WC-type NbN [P-6m2], +3% shear strain between [0001] and [11-20]; HSE06; density of states within about 0.2 eV of the Fermi level: 0.027 states/eV per atom